## orthorhombic Sr₃As₄ (Fdd2)
r2SCAN results
density: 4.64 g cm⁻³
decomposition energy (negative if stable): -13 meV atom⁻¹
cohesive energy (E_coh): 3.56 eV per atom

## monoclinic Rb₃GdBr₆ (C2)
r2SCAN results
density: 3.23 g cm⁻³
decomposition energy (negative if stable): 36 meV atom⁻¹
cohesive energy (E_coh): 3.48 eV per atom

## tetragonal Ag₂MgGeTe₄ (I4̄)
r²SCAN+rVV10 results
density: 5.43 g cm⁻³
decomposition energy (negative if stable): 23 meV atom⁻¹
cohesive energy (E_coh): 3.05 eV per atom

## Hg4Se3S (P3221)
r²SCAN+rVV10 results
density: 8.70 g cm⁻³
decomposition energy (negative if stable): 5 meV atom⁻¹
cohesive energy (E_coh): 2.01 eV per atom